Formula, Symmetry, Method, Calculated band gap with spin-orbit coupling [eV]
Ba2Pt4Zn3Ge, P-4m2, r²SCAN, 0.00